Calculated properties

According to optB88-vdW, Hf<sub>2</sub>Zr<sub>2</sub>NbN<sub>5</sub> (I4/mmm) (remark: doubtful: it includes the strain energy of another functional's geometry) has an energy of formation of -1.89 eV per atom. At the HSE06@PBE level, Hf<sub>3</sub>Ge<sub>3</sub>Si<sub>6</sub>N<sub>16</sub> (P1) shows a theoretical smallest direct gap of 4.338 eV. At the GGA-PBE level, Sr2HfSnO6 (I4/m) (remark: doubtful) shows a hole mass (harmonic mean over directions) of 2.100 m_e. According to r²SCAN, Au<sub>2</sub>MnSiO<sub>4</sub> (Pc) has a net moment of 0.62 μB per atom. At the PET-MAD-S 1.6 (machine-learned potential) level, TiVSi2 (Pmmm) shows a shear modulus (Hill average) of 69.84 GPa, a Young's modulus (Hill average) of 181.0 GPa, a Poisson's ratio (Hill average) of 0.296, a longitudinal speed of sound in a polycrystal of 7.129 km/s, a transverse speed of sound in a polycrystal of 3.839 km/s and an elastic Debye temperature of 534.9 K. At the LDA level, Ag<sub>3</sub>Cu<sub>3</sub>Sn<sub>2</sub> (Pm) (ε = +1.5% along [010], all other strain components zero) shows a density of states within about 0.2 eV of the Fermi level of 0.257 states/eV per atom, an energy relative to the unstrained cell of 1.793 meV/atom and a uniaxial stress, positive in tension of 2.614 GPa. At the GGA-PBEsol level, Au<sub>2</sub>Mn<sub>2</sub>AsSb (P4mm) shows a density of 10.98 g/cm³, a mean distance to the nearest neighbour of 2.648 Å, a lattice constant a of 3.747 Å, a lattice constant c of 7.545 Å and a mean distance from the Au site to its 12 nearest neighbours of 2.944 Å. According to r²SCAN, Al3Ge (P63/mmc) has an energy of formation of 0.18 eV per atom.